Simulation summary

formula; system; method; remark; energy barrier to polarisation reversal, ΔE_b [meV per formula unit]; end-point energy difference of the switching path (final minus initial) at fixed dopant arrangement [meV per formula unit]; spontaneous polarisation along c, taken as half the switched charge [μC cm⁻²]
polar orthorhombic (Pca21) HfO2 with Si on 6.25% of the cation sites; (001) film with ε_xx = ε_yy = 0% in the film plane, one Hf30Si2O64 SQS supercell, all polar units switched together via the tetragonal phase; DFT (LDA); "not checked against measurements; the tetragonal structure is distorted"; 43.9; 16.4; 46.1
wurtzite-structure AlN with 8.33% of its cation sites occupied by In; film orientation (0001), biaxial strain +2%, one Al44In4N48 SQS, switching path: uniform, via layered hexagonal; DFT (r2SCAN); not checked against measurements; 332.9; 0.1; 123.3
yttrium-doped Hf0.5Zr0.5O2 in the polar Pca2_1 phase, Y on 6.25% of cation sites with compensating V_O on 1.56% of O sites; (111) film with ε_xx = ε_yy = +2% in the film plane, one Hf15Zr15Y2O63 SQS supercell, all polar units switched together via the tetragonal phase; DFT (r2SCAN); not checked against measurements; 31.4; 10.5; 41.0
erbium-doped HfO2 in the polar Pca2_1 phase, Er on 12.5% of cation sites with compensating V_O on 3.12% of O sites; zero stress, single Hf28Er4O62 SQS, homogeneous polarization switching via the tetragonal phase; DFT (r2SCAN); not checked against measurements; 42.1; 34.9; 37.3